Relaxed structures from a DFT study of Al(N(CH3)2)3 adsorbed on Al/Ni-terminated NiAl(110) precovered with 1.2 iPr-dad per nm²

They can include metastable forms and reference structures, such as a clean host or a free molecule. Learned potentials proposed many of the starting structures, and made any amorphous part.

A slab (Al57C22H50N7Ni56), relaxed in rev-vdW-DF2 with the first 56 atoms held:
192
Lattice="14.112 0 0 -4.704 11.6418 0 0 0 27.5" pbc="T T F"
Ni 0 0 6
Ni 7.056 0 6
Al 4.704 0.832 6
Al 11.76 0.832 6
Ni 2.352 1.663 6
Ni 9.408 1.663 6
Al 0 2.495 6
Al 7.056 2.495 6
Ni 4.704 3.326 6
Ni 11.76 3.326 6
Al 2.352 4.158 6
Al 9.408 4.158 6
Ni 0 4.989 6
Ni 7.056 4.989 6
Al -2.352 5.821 6
Al 4.704 5.821 6
Ni 2.352 6.652 6
Ni 9.408 6.652 6
Al 0 7.484 6
Al 7.056 7.484 6
Ni -2.352 8.316 6
Ni 4.704 8.316 6
Al 2.352 9.147 6
Al 9.408 9.147 6
Ni 0 9.979 6
Ni 7.056 9.979 6
Al -2.352 10.81 6
Al 4.704 10.81 6
Ni 3.528 0 8.037
Ni 10.584 0 8.037
Al 1.176 0.832 8.037
Al 8.232 0.832 8.037
Ni 5.88 1.663 8.037
Ni 12.936 1.663 8.037
Al 3.528 2.495 8.037
Al 10.584 2.495 8.037
Ni 1.176 3.326 8.037
Ni 8.232 3.326 8.037
Al -1.176 4.158 8.037
Al 5.88 4.158 8.037
Ni 3.528 4.989 8.037
Ni 10.584 4.989 8.037
Al 1.176 5.821 8.037
Al 8.232 5.821 8.037
Ni -1.176 6.652 8.037
Ni 5.88 6.652 8.037
Al 3.528 7.484 8.037
Al 10.584 7.484 8.037
Ni 1.176 8.316 8.037
Ni 8.232 8.316 8.037
Al -1.176 9.147 8.037
Al 5.88 9.147 8.037
Ni -3.528 9.979 8.037
Ni 3.528 9.979 8.037
Al 1.176 10.81 8.037
Al 8.232 10.81 8.037
Ni 0.004 0.004 9.989
Al 11.758 0.84 10.011
Ni 9.393 1.675 10.032
Al -0.021 2.495 10.033
Al 2.328 4.188 10.017
Al 4.681 5.843 10.039
Al 7.061 7.481 10.022
Al 9.411 9.171 10.029
Ni 0.013 9.996 10.02
Al 4.72 0.843 10.075
Ni 2.388 1.707 10.075
Al 7.036 2.483 10.075
Ni 11.733 3.367 10.131
Al 9.361 4.149 10.091
Ni -0.066 4.983 10.099
Ni 6.999 4.963 10.072
Al 11.741 5.83 10.134
Ni 2.355 6.679 10.068
Ni 9.444 6.652 10.071
Al -0.038 7.466 10.052
Ni -2.366 8.333 10.072
Ni 4.717 8.329 10.132
Al 2.384 9.13 10.062
Ni 7.039 9.96 10.078
Al 4.723 10.794 10.053
Al -2.321 10.855 10.06
Ni 2.379 11.612 10.072
Ni 4.708 3.318 10.181
Ni 10.672 0.005 11.937
Ni 12.889 1.652 11.94
Ni 1.149 3.322 11.915
Ni 3.477 5.035 11.936
Ni 5.861 6.725 11.936
Ni 1.135 8.272 11.917
Ni 8.237 8.329 11.922
Ni -3.507 10.032 11.933
Ni 3.567 0.063 12.067
Al 8.382 0.711 12.129
Al 1.112 0.849 12.082
Ni 6.1 1.344 12.063
Al 10.534 2.456 12.137
Ni 8.123 3.292 12.078
Ni 10.516 4.904 12.081
Al 1.155 5.795 12.134
Al 8.196 5.874 12.071
Ni -1.169 6.678 12.105
Al -1.145 9.232 12.072
Ni 3.613 9.93 12.074
Al 1.271 10.636 12.127
Al 8.294 10.818 12.128
Al 3.422 2.624 12.239
Al 5.772 4.324 12.248
Al 10.541 7.593 12.167
Al -1.127 4.126 12.353
Al 3.476 7.451 12.464
Al 5.981 9.168 12.465
N 3.888 1.466 13.701
N 6.629 3.463 13.732
N -2.561 6.91 13.653
C 5.269 1.229 13.942
C 6.423 2.072 13.937
C 10.877 5.643 13.995
N -1.331 4.14 14.311
H 1.973 1.225 14.45
H -1.756 8.663 14.398
H 5.475 0.291 14.482
H 7.246 1.593 14.476
H 9.929 5.829 14.525
N 3.243 7.626 14.527
H 1.286 8.489 14.478
N 5.953 9.3 14.49
Al 3.975 9.443 14.462
H 12.483 1.467 14.632
H 0.333 2.975 14.635
H 9.172 3.564 14.621
H 7.235 5.228 14.612
H 6.031 11.432 14.557
C 11.626 4.622 14.699
H 1.33 6.722 14.681
H 6.455 7.25 14.69
H 9.933 8.911 14.727
H 4.853 6.28 14.796
C -2.305 7.801 14.831
H -1.498 10.706 14.781
C 2.995 1.22 14.878
C 7.116 4.181 14.95
H 7.575 10.617 14.904
C 1.835 7.665 14.963
H 3.254 5.593 15.095
C 6.48 10.557 15.056
H 8.656 0.585 15.249
C -0.561 3.257 15.222
C 3.874 6.499 15.23
C 6.617 8.199 15.212
H 7.706 8.372 15.232
H 2.881 3.321 15.433
H -0.558 6.667 15.425
C 8.468 3.685 15.457
C 10.525 8.344 15.462
C -1.495 11.503 15.538
C 12.787 1.978 15.559
H 11.17 4.207 15.613
H 5.088 4.354 15.739
C 3.083 2.345 15.901
C -1.411 7.173 15.889
H 9.902 7.527 15.863
H 8.378 2.727 15.987
N 3.493 10.322 15.999
H 13.432 1.296 16.137
C 6.1 4.13 16.09
H 1.757 7.777 16.058
H 6.272 10.612 16.14
H -0.552 11.459 16.106
C 8.33 0.101 16.184
H 11.886 2.18 16.163
H 8.878 4.415 16.173
H 0.528 4.858 16.236
H -2.317 11.312 16.246
H 3.983 6.689 16.315
H 6.254 8.126 16.256
H -3.34 9.012 16.302
H 4.077 2.372 16.365
H 7.379 0.582 16.511
H 6.094 3.129 16.549
C -0.109 3.996 16.481
H -1.965 6.438 16.494
H -1.037 7.95 16.575
H 2.345 2.181 16.702
H 6.373 4.854 16.874
H 9.092 0.355 16.957
H 0.467 3.316 17.124
H -0.971 4.356 17.064
H 3.278 8.575 17.176
C 3.243 9.669 17.267
H 2.253 9.938 17.697
H 4.004 9.956 18.027

A slab (Al57C22H50N7Ni56), relaxed in rev-vdW-DF2 with the first 56 atoms held:
192
Lattice="14.112 0 0 -4.704 11.6418 0 0 0 27.5" pbc="T T F"
Ni 0 0 6
Ni 7.056 0 6
Al 4.704 0.832 6
Al 11.76 0.832 6
Ni 2.352 1.663 6
Ni 9.408 1.663 6
Al 0 2.495 6
Al 7.056 2.495 6
Ni 4.704 3.326 6
Ni 11.76 3.326 6
Al 2.352 4.158 6
Al 9.408 4.158 6
Ni 0 4.989 6
Ni 7.056 4.989 6
Al -2.352 5.821 6
Al 4.704 5.821 6
Ni 2.352 6.652 6
Ni 9.408 6.652 6
Al 0 7.484 6
Al 7.056 7.484 6
Ni -2.352 8.316 6
Ni 4.704 8.316 6
Al 2.352 9.147 6
Al 9.408 9.147 6
Ni 0 9.979 6
Ni 7.056 9.979 6
Al -2.352 10.81 6
Al 4.704 10.81 6
Ni 3.528 0 8.037
Ni 10.584 0 8.037
Al 1.176 0.832 8.037
Al 8.232 0.832 8.037
Ni 5.88 1.663 8.037
Ni 12.936 1.663 8.037
Al 3.528 2.495 8.037
Al 10.584 2.495 8.037
Ni 1.176 3.326 8.037
Ni 8.232 3.326 8.037
Al -1.176 4.158 8.037
Al 5.88 4.158 8.037
Ni 3.528 4.989 8.037
Ni 10.584 4.989 8.037
Al 1.176 5.821 8.037
Al 8.232 5.821 8.037
Ni -1.176 6.652 8.037
Ni 5.88 6.652 8.037
Al 3.528 7.484 8.037
Al 10.584 7.484 8.037
Ni 1.176 8.316 8.037
Ni 8.232 8.316 8.037
Al -1.176 9.147 8.037
Al 5.88 9.147 8.037
Ni -3.528 9.979 8.037
Ni 3.528 9.979 8.037
Al 1.176 10.81 8.037
Al 8.232 10.81 8.037
Ni -0.001 0.019 9.998
Al 11.75 0.845 10.019
Ni 9.378 1.689 10.049
Al -0.007 2.496 10.045
Al 2.339 4.177 10.02
Al 4.691 5.836 10.044
Al 7.063 7.49 10.018
Al 9.404 9.18 10.029
Ni 0.019 9.962 9.987
Al -2.346 10.831 10.009
Al 4.719 0.83 10.07
Ni 2.394 1.695 10.084
Al 7.029 2.485 10.092
Ni 11.749 3.367 10.127
Al 9.38 4.16 10.082
Ni -0.056 4.98 10.099
Ni 7.013 4.97 10.069
Al 11.75 5.829 10.123
Ni 2.363 6.677 10.065
Ni 9.451 6.664 10.063
Al -0.028 7.455 10.056
Ni -2.366 8.323 10.066
Ni 4.713 8.328 10.137
Al 2.383 9.136 10.064
Ni 7.025 9.969 10.082
Al 4.709 10.799 10.06
Ni 2.365 11.614 10.071
Ni 4.708 3.306 10.216
Ni 10.635 0.018 11.943
Ni 12.899 1.653 11.945
Ni 1.187 3.327 11.93
Ni 3.489 5.015 11.932
Ni 5.881 6.73 11.933
Ni 1.154 8.281 11.917
Ni 8.233 8.348 11.924
Ni -3.494 10.043 11.926
Ni -1.228 11.62 11.931
Al 8.312 0.734 12.117
Al 1.131 0.859 12.129
Ni 5.979 1.392 12.086
Al 10.547 2.467 12.136
Ni 8.178 3.319 12.063
Ni 10.551 4.929 12.074
Al 1.167 5.795 12.128
Al 8.216 5.894 12.062
Ni -1.171 6.669 12.102
Al -1.135 9.199 12.058
Ni 3.575 9.946 12.082
Al 1.212 10.669 12.14
Al 8.286 10.829 12.124
Al 10.536 7.603 12.159
Al 3.465 2.578 12.345
Al 5.811 4.324 12.255
Al -1.11 4.119 12.355
Al 3.494 7.447 12.44
Al 5.965 9.182 12.466
N -2.555 6.943 13.647
N 6.805 3.499 13.687
C 6.537 2.112 13.908
C 10.892 5.668 13.989
C 5.293 1.47 14.147
N 4.006 1.968 14.071
N -1.315 4.167 14.317
H 7.366 1.574 14.382
H -1.796 8.73 14.371
H 9.946 5.851 14.524
N 3.279 7.575 14.503
H 1.294 8.367 14.48
N 5.928 9.345 14.489
Al 3.945 9.419 14.47
H 5.934 11.482 14.52
H 12.561 1.496 14.645
H 7.392 5.252 14.618
H 1.403 6.597 14.647
H -1.575 11.05 14.592
H 5.418 0.5 14.654
H 2.052 1.685 14.672
H 0.376 3.049 14.652
H 9.311 3.563 14.66
C 11.664 4.678 14.724
H 4.95 6.299 14.749
H 6.524 7.32 14.726
H 9.894 8.892 14.731
C -2.306 7.849 14.815
C 7.252 4.198 14.93
C 1.875 7.553 14.945
H 7.5 10.724 14.895
H 3.383 5.527 15.006
C 6.407 10.63 15.038
C 3.053 1.523 15.117
C -0.525 3.312 15.236
C 3.957 6.457 15.178
C 6.625 8.283 15.24
H 8.571 0.531 15.339
H 7.703 8.51 15.289
H -0.52 6.766 15.376
C 3.145 0.042 15.494
C 8.578 3.671 15.472
C 10.518 8.357 15.464
C 12.847 2.018 15.572
H 5.189 4.316 15.63
H 11.25 4.319 15.68
C -1.372 7.256 15.857
H 9.931 7.528 15.891
H 8.453 2.696 15.966
C 6.191 4.128 16.028
H 1.797 7.637 16.043
N 3.443 10.24 16.032
H 3.014 3.458 16.129
H 6.185 10.695 16.119
H -2.431 11.417 16.112
H -0.655 11.452 16.082
C 8.205 0.021 16.244
H 13.499 1.352 16.16
H 11.936 2.209 16.165
H 8.972 4.37 16.228
H 0.519 4.943 16.247
H 4.045 6.62 16.269
H 6.238 8.203 16.274
H -3.351 9.049 16.286
C 3.156 2.395 16.37
H 7.217 0.463 16.511
H 6.19 3.128 16.49
C -0.092 4.063 16.494
H -1.892 6.515 16.485
H -1 8.05 16.525
H 4.139 2.273 16.849
H 6.409 4.862 16.82
H 8.903 0.29 17.069
H 2.388 2.097 17.101
H 0.508 3.399 17.132
H -0.96 4.398 17.083
H 3.278 8.465 17.174
C 3.161 9.552 17.275
H 2.131 9.747 17.649
H 3.856 9.879 18.079

A slab (Al57C22H50N7Ni56), relaxed in rev-vdW-DF2 with the first 56 atoms held:
192
Lattice="14.112 0 0 -4.704 11.6418 0 0 0 27.5" pbc="T T F"
Ni 0 0 6
Ni 7.056 0 6
Al 4.704 0.832 6
Al 11.76 0.832 6
Ni 2.352 1.663 6
Ni 9.408 1.663 6
Al 0 2.495 6
Al 7.056 2.495 6
Ni 4.704 3.326 6
Ni 11.76 3.326 6
Al 2.352 4.158 6
Al 9.408 4.158 6
Ni 0 4.989 6
Ni 7.056 4.989 6
Al -2.352 5.821 6
Al 4.704 5.821 6
Ni 2.352 6.652 6
Ni 9.408 6.652 6
Al 0 7.484 6
Al 7.056 7.484 6
Ni -2.352 8.316 6
Ni 4.704 8.316 6
Al 2.352 9.147 6
Al 9.408 9.147 6
Ni 0 9.979 6
Ni 7.056 9.979 6
Al -2.352 10.81 6
Al 4.704 10.81 6
Ni 3.528 0 8.037
Ni 10.584 0 8.037
Al 1.176 0.832 8.037
Al 8.232 0.832 8.037
Ni 5.88 1.663 8.037
Ni 12.936 1.663 8.037
Al 3.528 2.495 8.037
Al 10.584 2.495 8.037
Ni 1.176 3.326 8.037
Ni 8.232 3.326 8.037
Al -1.176 4.158 8.037
Al 5.88 4.158 8.037
Ni 3.528 4.989 8.037
Ni 10.584 4.989 8.037
Al 1.176 5.821 8.037
Al 8.232 5.821 8.037
Ni -1.176 6.652 8.037
Ni 5.88 6.652 8.037
Al 3.528 7.484 8.037
Al 10.584 7.484 8.037
Ni 1.176 8.316 8.037
Ni 8.232 8.316 8.037
Al -1.176 9.147 8.037
Al 5.88 9.147 8.037
Ni -3.528 9.979 8.037
Ni 3.528 9.979 8.037
Al 1.176 10.81 8.037
Al 8.232 10.81 8.037
Al 11.772 0.82 10.011
Al 0.002 2.494 10.035
Al 2.349 4.159 10.026
Ni 7.049 4.962 10.036
Al 4.703 5.806 10.026
Ni 9.392 6.669 10.033
Al 7.029 7.485 10.023
Al 9.411 9.189 10.035
Al 4.698 10.787 10.036
Ni 2.384 11.614 10.021
Ni 0.057 0.035 10.073
Al 4.718 0.82 10.077
Ni 9.436 1.679 10.084
Al 7.085 2.497 10.057
Ni 4.698 3.293 10.074
Al 9.406 4.157 10.067
Ni -0.052 4.969 10.07
Al 11.742 5.824 10.083
Ni 2.38 6.679 10.055
Al -0.017 7.447 10.064
Ni -2.354 8.343 10.059
Ni 4.694 8.306 10.127
Al 2.376 9.138 10.057
Ni 0.013 9.967 10.056
Ni 7.006 9.95 10.052
Al -2.314 10.835 10.095
Ni 2.375 1.65 10.234
Ni 11.735 3.339 10.185
Ni 12.915 1.628 11.949
Ni 5.965 1.667 11.944
Ni 1.18 3.348 11.936
Ni 3.546 4.986 11.928
Ni 5.8 6.686 11.941
Ni 1.203 8.286 11.94
Ni 8.188 8.349 11.912
Ni 5.86 11.635 11.909
Ni 10.304 5.291 12.043
Ni -3.499 10.003 12.025
Al 8.196 10.819 12.037
Al 8.231 0.77 12.108
Ni 8.243 3.34 12.058
Al 1.211 5.803 12.079
Al 8.046 5.935 12.106
Ni -1.202 6.595 12.087
Al 10.522 7.637 12.087
Al -1.108 9.043 12.098
Ni 3.596 9.937 12.057
Al 1.327 10.745 12.148
Ni -0.915 11.503 12.121
Al 5.875 4.17 12.163
Al 1.077 0.913 12.323
Al 10.625 2.39 12.252
Al 3.526 2.544 12.311
Al -1.109 4.041 12.258
Al 3.491 7.424 12.471
Al 5.959 9.175 12.474
N 9.677 3.22 13.719
N -1.651 5.171 13.717
N -3.211 11.205 13.672
C 9.908 4.604 13.932
C 11.077 5.428 13.919
C -1.811 11.109 13.931
C 3.763 0.567 14.133
N 3.407 1.917 14.093
H 10.878 6.378 14.44
Al 3.967 9.443 14.411
H -1.472 10.172 14.401
H 9.058 10.655 14.419
H 8.843 1.497 14.518
H 9.082 5.117 14.451
N 3.442 7.562 14.498
N 5.931 9.438 14.524
H 5.642 11.546 14.498
H 4.705 0.296 14.626
H 0.219 5.295 14.567
H 1.43 8.256 14.604
H 7.078 3.216 14.734
H 5.206 6.391 14.656
H 1.969 3.986 14.827
H 6.723 7.484 14.833
H 7.309 11.053 14.814
C 9.127 2.494 14.91
H 4.439 3.547 14.94
C -0.817 5.356 14.944
H -0.903 7.532 14.891
H -3.503 8.762 14.887
C -4.062 10.865 14.855
H 6.714 0.017 14.983
H 1.656 6.527 14.965
C 6.258 10.793 15.013
C 2.096 7.528 15.096
H 7.852 8.8 15.136
H 3.727 5.582 15.163
C 4.257 6.544 15.183
H 0.146 1.29 15.278
C 3.712 2.774 15.266
C 6.799 8.492 15.251
C 7.869 3.13 15.496
H -0.925 3.245 15.454
H 11.129 1.934 15.576
C -1.015 6.712 15.619
C -3.619 9.603 15.589
C 2.427 3.485 15.694
C 0.506 0.399 15.814
H 8.066 4.127 15.922
C -1.023 4.224 15.945
N 3.327 10.304 15.888
C 10.18 2.297 15.997
C 2.2 11.189 15.964
H 1.704 2.763 16.091
H -2.005 6.79 16.094
H -2.672 9.748 16.131
H 6.074 10.868 16.1
H 5.318 1.625 16.213
H 4.45 6.817 16.238
H 2.139 7.753 16.177
H 1.475 0.634 16.279
H 7.497 2.5 16.316
H 6.561 8.466 16.331
H 9.73 9.329 16.334
H 1.259 10.681 16.29
H 12.094 4.291 16.404
H -0.266 6.842 16.414
C 4.332 2.039 16.451
H 10.371 3.242 16.526
H 2.634 4.234 16.477
H 13.903 0.158 16.618
H 7.083 0.363 16.697
H 9.818 1.565 16.735
H -0.274 4.29 16.749
H 3.686 1.219 16.805
H 4.576 9.145 17.141
C 3.727 9.845 17.201
H 4.462 2.748 17.283
H 2.906 9.32 17.741
H 4.041 10.689 17.855

A slab (Al57C22H50N7Ni56), relaxed in rev-vdW-DF2 with the first 56 atoms held:
192
Lattice="14.112 0 0 -4.704 11.6418 0 0 0 27.5" pbc="T T F"
Ni 0 0 6
Ni 7.056 0 6
Al 4.704 0.832 6
Al 11.76 0.832 6
Ni 2.352 1.663 6
Ni 9.408 1.663 6
Al 0 2.495 6
Al 7.056 2.495 6
Ni 4.704 3.326 6
Ni 11.76 3.326 6
Al 2.352 4.158 6
Al 9.408 4.158 6
Ni 0 4.989 6
Ni 7.056 4.989 6
Al -2.352 5.821 6
Al 4.704 5.821 6
Ni 2.352 6.652 6
Ni 9.408 6.652 6
Al 0 7.484 6
Al 7.056 7.484 6
Ni -2.352 8.316 6
Ni 4.704 8.316 6
Al 2.352 9.147 6
Al 9.408 9.147 6
Ni 0 9.979 6
Ni 7.056 9.979 6
Al -2.352 10.81 6
Al 4.704 10.81 6
Ni 3.528 0 8.037
Ni 10.584 0 8.037
Al 1.176 0.832 8.037
Al 8.232 0.832 8.037
Ni 5.88 1.663 8.037
Ni 12.936 1.663 8.037
Al 3.528 2.495 8.037
Al 10.584 2.495 8.037
Ni 1.176 3.326 8.037
Ni 8.232 3.326 8.037
Al -1.176 4.158 8.037
Al 5.88 4.158 8.037
Ni 3.528 4.989 8.037
Ni 10.584 4.989 8.037
Al 1.176 5.821 8.037
Al 8.232 5.821 8.037
Ni -1.176 6.652 8.037
Ni 5.88 6.652 8.037
Al 3.528 7.484 8.037
Al 10.584 7.484 8.037
Ni 1.176 8.316 8.037
Ni 8.232 8.316 8.037
Al -1.176 9.147 8.037
Al 5.88 9.147 8.037
Ni -3.528 9.979 8.037
Ni 3.528 9.979 8.037
Al 1.176 10.81 8.037
Al 8.232 10.81 8.037
Al 4.695 0.837 10.028
Al 11.773 0.83 10.01
Al -0.015 2.513 10.05
Ni 11.72 3.36 10.045
Al 2.351 4.172 10.013
Ni -0.014 5 10.012
Al 4.698 5.828 10.05
Al 0.001 7.476 10.026
Al 7.042 7.495 10.04
Al 9.435 9.185 10.049
Ni 2.363 11.605 10.022
Ni 0.048 0.022 10.102
Ni 2.338 1.66 10.104
Ni 9.391 1.656 10.051
Al 7.064 2.496 10.067
Ni 4.741 3.348 10.067
Al 9.37 4.153 10.114
Al 11.731 5.823 10.053
Ni 9.359 6.635 10.052
Ni 2.368 6.684 10.078
Ni 4.689 8.321 10.108
Ni -2.32 8.352 10.054
Al 2.356 9.146 10.051
Ni -0.032 9.992 10.093
Ni 7.035 9.966 10.079
Al -2.341 10.831 10.112
Al 4.701 10.788 10.054
Ni 7.054 4.977 10.218
Ni 10.606 0.015 11.916
Ni 5.856 1.631 11.921
Ni 12.894 1.687 11.939
Ni 1.179 3.39 11.928
Ni 3.48 5.014 11.943
Ni -1.184 6.656 11.939
Ni 5.83 6.719 11.941
Ni 1.144 8.327 11.929
Ni 8.25 8.347 11.92
Al 10.572 7.506 12.006
Ni 3.531 9.935 12.042
Ni 3.552 0.145 12.072
Al 8.228 0.684 12.148
Al 10.618 2.443 12.1
Al 3.521 2.577 12.101
Ni 8.252 3.047 12.134
Al -1.177 4.165 12.145
Ni 10.59 4.99 12.053
Al 1.126 5.83 12.139
Ni -3.521 10.041 12.092
Al 1.199 10.803 12.124
Al 8.248 10.839 12.116
Al -1.145 9.083 12.212
Al 1.101 0.935 12.339
Al 5.811 4.261 12.344
Al 8.181 5.955 12.273
Al 5.949 9.175 12.413
Al 3.463 7.434 12.466
N 9.253 5.124 13.672
N -2.173 9.839 13.662
C 8.904 3.759 13.939
C -1.53 11.136 13.992
N 6.39 3.954 14.143
C 7.595 3.268 14.199
N 1.281 1.003 14.31
H 9.692 3.163 14.43
H -2.785 8.017 14.376
H 1.339 8.58 14.429
Al 3.964 9.483 14.387
H 4.971 1.632 14.508
H -0.391 2.183 14.526
N 3.247 7.648 14.478
N 5.919 9.361 14.461
H -0.589 10.968 14.543
H -2.21 5.626 14.565
H 9.79 6.901 14.573
H 5.9 11.496 14.556
H 7.596 2.295 14.718
H 1.63 3.646 14.687
H 6.423 7.311 14.653
H 7.505 10.755 14.743
C 2.359 0.438 14.766
H 4.462 4.116 14.822
H 4.831 6.293 14.819
C -2.527 8.989 14.838
C 9.752 5.843 14.889
H 1.307 6.853 14.867
H 9.571 9.781 14.919
H 6.801 0.011 14.997
C 1.874 7.796 14.99
H 7.749 8.429 14.973
C 6.434 10.637 14.995
C 6.666 8.275 15.117
C 0.453 1.882 15.176
C 5.394 3.667 15.202
H -0.537 8.229 15.237
C 11.146 5.4 15.332
H 3.235 5.724 15.344
C 3.893 6.609 15.287
C 5.114 2.188 15.45
H 11.175 4.317 15.536
C 1.215 3.146 15.577
C -3.74 9.486 15.612
H 7.751 5.951 15.719
H 2.699 0.698 15.781
C -1.352 8.724 15.777
N 3.441 10.337 15.905
H 5.923 1.725 16.023
C 2.424 11.338 16.001
H 13.445 0.257 16.111
H 4.202 2.102 16.057
H 0.531 3.848 16.079
C 8.771 5.735 16.051
H 1.885 8.069 16.062
H 6.327 10.673 16.094
H 6.46 8.231 16.203
H -0.968 9.65 16.234
H -3.484 10.346 16.248
H 2.038 2.917 16.274
H 11.422 5.916 16.265
H 4.086 6.956 16.319
H 9.994 8.692 16.277
C -0.115 1.16 16.396
H 7.494 0.601 16.541
H 8.782 4.724 16.487
H 5.922 5.383 16.481
C 5.742 4.305 16.553
H -1.673 8.061 16.595
H 1.517 10.991 16.555
H 9.045 6.446 16.847
H 13.305 1.834 16.924
H 6.642 3.834 16.979
H 0.678 0.875 17.106
H 4.683 9.146 17.133
C 3.898 9.914 17.21
H 4.914 4.142 17.261
H 3.076 9.483 17.826
H 4.32 10.76 17.797

A slab (Al57C22H50N7Ni56), relaxed in rev-vdW-DF2 with the first 56 atoms held:
192
Lattice="14.112 0 0 -4.704 11.6418 0 0 0 27.5" pbc="T T F"
Ni 0 0 6
Ni 7.056 0 6
Al 4.704 0.832 6
Al 11.76 0.832 6
Ni 2.352 1.663 6
Ni 9.408 1.663 6
Al 0 2.495 6
Al 7.056 2.495 6
Ni 4.704 3.326 6
Ni 11.76 3.326 6
Al 2.352 4.158 6
Al 9.408 4.158 6
Ni 0 4.989 6
Ni 7.056 4.989 6
Al -2.352 5.821 6
Al 4.704 5.821 6
Ni 2.352 6.652 6
Ni 9.408 6.652 6
Al 0 7.484 6
Al 7.056 7.484 6
Ni -2.352 8.316 6
Ni 4.704 8.316 6
Al 2.352 9.147 6
Al 9.408 9.147 6
Ni 0 9.979 6
Ni 7.056 9.979 6
Al -2.352 10.81 6
Al 4.704 10.81 6
Ni 3.528 0 8.037
Ni 10.584 0 8.037
Al 1.176 0.832 8.037
Al 8.232 0.832 8.037
Ni 5.88 1.663 8.037
Ni 12.936 1.663 8.037
Al 3.528 2.495 8.037
Al 10.584 2.495 8.037
Ni 1.176 3.326 8.037
Ni 8.232 3.326 8.037
Al -1.176 4.158 8.037
Al 5.88 4.158 8.037
Ni 3.528 4.989 8.037
Ni 10.584 4.989 8.037
Al 1.176 5.821 8.037
Al 8.232 5.821 8.037
Ni -1.176 6.652 8.037
Ni 5.88 6.652 8.037
Al 3.528 7.484 8.037
Al 10.584 7.484 8.037
Ni 1.176 8.316 8.037
Ni 8.232 8.316 8.037
Al -1.176 9.147 8.037
Al 5.88 9.147 8.037
Ni -3.528 9.979 8.037
Ni 3.528 9.979 8.037
Al 1.176 10.81 8.037
Al 8.232 10.81 8.037
Ni 7.034 0.019 10.04
Al 11.737 0.83 10.039
Al -0.018 2.527 10.027
Al 2.339 4.183 10.048
Ni -0.01 4.995 10.036
Al 4.716 5.823 10.03
Ni 2.368 6.66 10.047
Al 0.011 7.462 10.048
Ni -2.344 8.335 10.017
Ni 4.714 8.312 10.044
Al 2.376 9.141 10.05
Ni 7.049 9.976 10.003
Al 4.689 10.812 10.034
Ni 0.033 0.042 10.07
Al 4.68 0.822 10.074
Ni 9.385 1.696 10.131
Al 7.017 2.485 10.088
Ni 4.657 3.303 10.081
Ni 11.705 3.33 10.114
Al 9.396 4.164 10.13
Ni 7.099 4.989 10.078
Al 11.742 5.815 10.078
Ni 9.398 6.665 10.078
Al 7.055 7.498 10.052
Al 9.433 9.188 10.067
Ni 0.01 9.966 10.053
Al -2.341 10.825 10.085
Ni 2.356 1.66 10.167
Ni 12.912 1.668 11.916
Ni 8.245 8.365 11.949
Ni 1.135 3.381 11.96
Ni 3.543 5.054 11.962
Ni -1.157 6.607 11.987
Ni 5.861 6.667 11.976
Ni 1.229 8.253 11.974
Ni 3.609 9.948 11.994
Ni 5.834 11.616 11.95
Ni 5.789 1.602 12.069
Ni 8.183 3.229 12.083
Al 5.873 4.201 12.069
Ni 10.601 5.006 12.094
Al 10.628 7.559 12.076
Al -1.108 8.97 12.127
Ni -3.501 10.047 12.075
Al 1.336 10.681 12.132
Al 8.169 10.827 12.085
Ni -0.938 11.308 12.083
Al 8.19 0.779 12.159
Al 1.074 0.969 12.222
Al 3.43 2.642 12.217
Al -1.172 4.152 12.189
Al 1.184 5.812 12.209
Al 8.186 5.93 12.19
Al 3.551 7.495 12.209
Al 5.92 9.138 12.195
Al 10.633 2.457 12.344
N 9.236 5.216 13.636
N 4.331 1.806 13.689
N -3.158 11.489 13.696
C -1.78 11.244 13.948
C 4.092 0.428 13.958
C 8.563 3.946 13.996
N 10.466 2.462 14.305
H 9.79 7.088 14.298
H 5.19 3.551 14.407
H 7.622 4.144 14.534
H -1.6 10.314 14.507
H 9.049 11.495 14.498
H 0.203 11.581 14.512
H 12.186 1.376 14.565
C 9.336 2.959 14.733
H 9.852 9.16 14.674
H 5.598 11.409 14.681
C 9.556 6.117 14.788
H 6.764 1.629 14.891
C 4.82 2.608 14.857
H 11.63 5.489 14.922
C -4.045 11.305 14.89
H 7.464 6.639 15.094
H -0.072 9.182 15.146
C 11.31 1.627 15.192
H 5.506 7.912 15.188
H 1.333 8.115 15.18
H 2.855 3.45 15.271
H 3.595 6.337 15.354
C 10.085 9.89 15.462
C 10.614 0.324 15.58
H 0.909 1.721 15.565
C 5.978 1.947 15.595
C 10.781 5.707 15.589
H 8.928 2.598 15.693
C 8.349 6.368 15.69
C 3.688 2.975 15.811
C 0.555 8.559 15.816
H -3.056 9.633 15.916
C 0.964 0.698 15.967
H 12.375 3.288 16.122
H 9.726 0.497 16.209
H 5.643 1.068 16.167
H 10.574 4.823 16.207
H -0.097 7.74 16.192
C 5.317 8.201 16.243
H 6.608 11.336 16.154
H 3.312 2.085 16.333
H 6.41 2.661 16.313
H 8.105 5.486 16.303
H 11.073 6.525 16.268
H 9.32 9.807 16.25
H 1.97 0.533 16.38
C 11.797 2.4 16.415
C 3.48 6.672 16.407
H 8.567 7.199 16.379
H 5.641 9.245 16.361
H 4.057 3.682 16.571
N 3.918 8.043 16.591
H 2.424 6.546 16.688
H 0.248 0.604 16.797
H 5.97 7.564 16.877
N 1.129 9.342 16.895
H 12.443 1.755 17.026
H 10.956 2.721 17.049
H 4.079 5.977 17.033
H -0.489 10.71 17.119
Al 2.893 9.373 17.201
C 0.112 9.982 17.706
H 6.883 0.491 17.881
H 8.531 1.126 18.12
H -0.603 9.242 18.121
N 3.641 10.65 18.218
C 7.815 0.337 18.441
H 0.56 10.522 18.554
H 5.67 11.14 18.648
H 5.246 9.412 18.813
C 4.871 10.435 18.96
H 7.604 0.522 19.514
H 4.716 10.585 20.048
